First-principles data

With rVV10, we obtain for MnS2 (Pm) a maximum site-projected spin moment of 2.444 μB. In the lab, MnS2 (pyrite, Pa-3) shows an ordered moment of 5 μB (for Mn).